Zn2SnO4 [P4122], interstitial Pd, with the pure elements as reservoirs | HSE06 (remark: a lower state may be missing; a hybrid suits this metal reservoir poorly; not checked against measurements) | defect formation energy ΔH$_{D}$,q (q = 0, E$_{F}$ = E$_{V}$): 3.87 eV
Al8SbAs7 [F-43m], Cr on Al's site, an ordered alloy, on the 16e site with 3 As + 1 Sb neighbours at a mean 2.49 Å, in the growth that favours it most, with chemical potentials relative to the elements of -0.11 eV for Cr and -0.35 eV for Al | r2SCAN with HSE06 band edges (remark: not checked against measurements) | defect formation energy ΔH$_{D}$,q (q = +1, E$_{F}$ = E$_{V}$): 1.04 eV | defect formation energy ΔH$_{D}$,q (q = 0, E$_{F}$ = E$_{V}$): 1.48 eV | defect formation energy ΔH$_{D}$,q (q = -1, E$_{F}$ = E$_{V}$): 2.65 eV | defect formation energy ΔH$_{D}$,q (q = -2, E$_{F}$ = E$_{V}$): 4.62 eV | defect formation energy E^f for a mid-gap Fermi level: 1.48 eV
antimonselite (antimony triselenide), interstitial platinum atom (Pt$_{\mathrm{i}}$), optimal growth conditions for doping, Pt at -0.86 eV on a chemical-potential scale where the pure element is 0 | r2SCAN+rVV10 with HSE06 band edges (remark: a lower state may be missing; not checked against measurements) | defect formation energy ΔH$_{D}$,q (q = +4, E$_{F}$ = E$_{V}$): -0.74 eV | defect formation energy ΔH$_{D}$,q (q = +3, E$_{F}$ = E$_{V}$): -0.12 eV | defect formation energy ΔH$_{D}$,q (q = +2, E$_{F}$ = E$_{V}$): 0.38 eV | defect formation energy ΔH$_{D}$,q (q = +1, E$_{F}$ = E$_{V}$): 1.13 eV | defect formation energy ΔH$_{D}$,q (q = 0, E$_{F}$ = E$_{V}$): 1.52 eV | defect formation energy ΔH$_{D}$,q (q = -1, E$_{F}$ = E$_{V}$): 2.68 eV
ordered GeSe$_{0.75}$S$_{0.25}$ [P$\bar{1}$], silicon substitutional on germanium (SiGe), ordered alloy, Wyckoff 2i, coordinated by 1 S and 2 Se at an average distance of 2.53 Å, most favourable growth limit, chemical potentials relative to the elemental phases of -1.06 eV (Si) and 0 eV (Ge) | r2SCAN+rVV10 with HSE06 band edges (remark: not checked against measurements) | defect formation energy ΔH$_{D}$,q (q = 0, E$_{F}$ = E$_{V}$): 1.49 eV | defect formation energy E^f for a mid-gap Fermi level: 1.49 eV
ferroelectric LN, interstitial fluorine atom (F$_{\mathrm{i}}$), optimal growth conditions for doping, F at -3.11 eV on a chemical-potential scale where the pure element is 0 | r2SCAN with HSE06 band edges (remark: a lower state may be missing; the guest may have taken a host atom's site; not checked against measurements) | defect formation energy ΔH$_{D}$,q (q = +3, E$_{F}$ = E$_{V}$): -2.47 eV | defect formation energy ΔH$_{D}$,q (q = +2, E$_{F}$ = E$_{V}$): -1.18 eV | defect formation energy ΔH$_{D}$,q (q = +1, E$_{F}$ = E$_{V}$): 0.36 eV
YAG (yttrium aluminum garnet), scandium substitutional on yttrium (ScY), optimal growth conditions for doping, Sc at -8.01 eV and Y at -8.43 eV on a chemical-potential scale where the pure elements are 0 | r2SCAN with HSE06 band edges (remark: not checked against measurements) | defect formation energy ΔH$_{D}$,q (q = +2, E$_{F}$ = E$_{V}$): -0.56 eV | defect formation energy ΔH$_{D}$,q (q = 0, E$_{F}$ = E$_{V}$): 0.30 eV | defect formation energy ΔH$_{D}$,q (q = -1, E$_{F}$ = E$_{V}$): 6.25 eV | defect formation energy E^f for a mid-gap Fermi level: 0.30 eV
zirconium orthosilicate [I4$_{1}$/amd], interstitial molybdenum atom (Mo$_{\mathrm{i}}$), optimal growth conditions for doping, Mo at 0 eV on a chemical-potential scale where the pure element is 0 | r2SCAN with HSE06 band edges (remark: a lower state may be missing; not checked against measurements) | defect formation energy ΔH$_{D}$,q (q = +2, E$_{F}$ = E$_{V}$): -1.75 eV | defect formation energy ΔH$_{D}$,q (q = +1, E$_{F}$ = E$_{V}$): 2.21 eV | defect formation energy ΔH$_{D}$,q (q = 0, E$_{F}$ = E$_{V}$): 7.02 eV | defect formation energy ΔH$_{D}$,q (q = -1, E$_{F}$ = E$_{V}$): 12.72 eV | defect formation energy ΔH$_{D}$,q (q = -2, E$_{F}$ = E$_{V}$): 17.90 eV | defect formation energy E^f for a mid-gap Fermi level: 4.69 eV
alpha-aluminum oxide, interstitial phosphorus atom (P$_{\mathrm{i}}$), optimal growth conditions for doping, P at 0 eV on a chemical-potential scale where the pure element is 0 | r2SCAN with HSE06 band edges (remark: a lower state may be missing; not checked against measurements) | defect formation energy ΔH$_{D}$,q (q = +2, E$_{F}$ = E$_{V}$): 0.95 eV | defect formation energy ΔH$_{D}$,q (q = +1, E$_{F}$ = E$_{V}$): 4.86 eV | defect formation energy ΔH$_{D}$,q (q = -1, E$_{F}$ = E$_{V}$): 16.10 eV | defect formation energy ΔH$_{D}$,q (q = -2, E$_{F}$ = E$_{V}$): 23.26 eV